Task: estimate the r2SCAN+rVV10 result for the reaction AlMe2(OiPr) → AlMe(OiPr)* + Me* (dissociative adsorption) on bare Ru(0001) (1.01 nm² cell) (remark: not checked against measurements).
Answer: reaction energy ΔE, separated reactants → product -2.88 eV and reaction energy at the most stable site found, from separated reactants to product -3.17 eV

Q: What does optB88-vdW//r2SCAN+rVV10 give for the reaction HBpin → B(pin)* + H* (HBpin = pinacolborane) on Mo (110), bare (1.12 nm² supercell) (remark: not checked against measurements)?
A: The reaction energy to the adsorbed products, relative to the separated reactants is -1.98 eV.